formula  space group  functional  net magnetic moment [μB per atom]
Y2CoAg intermetallic  P4/mmm, tetragonal  GGA-PBE  0.13